Within PBE0, Ag3AsS4 (space group Pmn21) is found to have a computed E_g^dir of 2.311 eV.
Sr4Pd3Au5Sn2Ge6 (space group Fmm2) was studied in PBEsol, where its E_form equals -0.62 eV atom⁻¹.
Within r2SCAN+D3(BJ), ZrTi3Se12 (space group Cm) (+1% uniaxial strain along [100]) is found to have a V/N of 22.3 Å^3/atom.
BaRhO3 (barium rhodate) (space group P63/mmc) was studied in PBEsol, where its V/N equals 14.1 Å^3/atom.
Fe13Ge3 (space group Pm-3m) ([110] axis strained uniaxially by +0.75%) was studied in r2SCAN, where its magnetization M equals 2.09 μ_B/atom.
BiCrPt6 (space group P4/mmm) was studied in optB88-vdW, where its average DOS within approximately ±0.2 eV of the Fermi level equals 1.091 states/eV per atom, its spin polarization P close to the Fermi level equals 52.31 % and its largest atomic spin magnetic moment equals 3.085 μB.
Lu6TeO12 (space group R-3) was studied in r2SCAN, where its computed E_g^dir equals 3.268 eV.
Within r2SCAN, LaTiNO2 (space group I212121) (+2% biaxial strain in the (001) plane) is found to have an average electron effective mass of 0.96 m0.
B4MoW (space group R-3m) (R-3m site ordering, fraction of unlike pairs = 0%) was studied in r2SCAN, where its E_form equals -0.39 eV atom⁻¹.
Pb2SSe2Sn (space group P-3m1) was studied in PBEsol, where its V/N equals 26.8 Å^3/atom.
Mo2TaTe8Ti (space group P-6m2) was studied in r2SCAN+rVV10, where its mass density equals 7.443 g/cm³, its average nearest-neighbor distance equals 2.758 Å, its lattice parameter a equals 3.633 Å, its c equals 28.14 Å and its average distance from the Te site to its 3 nearest neighbors equals 2.758 Å.
GaIn2SSe2 (space group P3m1) (at 1.5 gigapascals) was studied in HSE06+D3, where its average electron effective mass equals 0.14 m0.